First-principles data

Lu1 O6 Sc2 Y1 [R3], neutral Sc self-interstitial, 40-atom cell, from the pure elements; TM (remark: doubtful: it includes the strain energy of another functional's geometry); formation energy 3.5 eV
hafnium disulfide [R-3m], atomically thin sheet, 3 layers; HSE12; calculated smallest direct gap 3.214 eV
Rh1 Ta8, film, in (110) orientation,, about 14 Å thick, with V for the outermost Ta; r2SCAN (remark: doubtful); work function 4.2 eV
Ba1 Ge1 Ni1 [P4/nmm]; r2SCAN; calculated band gap 0.0 eV